compound	space group	functional	remark	formation energy from the elements [eV atom⁻¹]
monoclinic ordered W$_{0.25}$Mo$_{0.75}$Se$_{0.5}$Te$_{1.5}$	Pm, no. 6	DFT (LDA)	doubtful: it includes the strain energy of another functional's geometry	-0.30
tetragonal FeCo$_{2}$Zn	P4/mmm, no. 123	PET-OMat-S (machine-learned potential)	-	-0.05
monoclinic ordered Hf$_{0.5}$Zr$_{0.5}$O$_{2}$	Pc, no. 7	TPSS	doubtful: it includes the strain energy of another functional's geometry	-3.57
triclinic LiAg$_{3}$C$_{2}$O$_{6}$	P1, no. 1	DFT-PBEsol	-	-1.05